{"formula": "Ni3Sn", "sg": "Pmmn", "case": "a < b setting", "xc": "r2SCAN+SOC + Boltzmann transport", "remark": "the same calculation in r2SCAN missed its lab check", "phonon-limited resistivity at 373 K (along a) [μΩ cm]": 9.25, "phonon-limited resistivity at 373 K (along b) [μΩ cm]": 12.5, "phonon-limited resistivity at 373 K (along c) [μΩ cm]": 9.96, "phonon-limited resistivity at 373 K (averaged over directions) [μΩ cm]": 10.4}
{"formula": "excess oxygen atom in a-Ta2N", "case": "saddle point that sets the percolation threshold energy in one cell, nearby Ta at 1.92, 1.97 and 2.03 Å, not ZPE-corrected", "xc": "r2SCAN", "remark": "not checked against measurements; a most stable site has a host atom moved to another place, and a lower one may have been missed; for H in metallic glasses such barriers are mostly above the measured ones; a learned potential made the glass", "activation energy of diffusion [eV]": 2.08}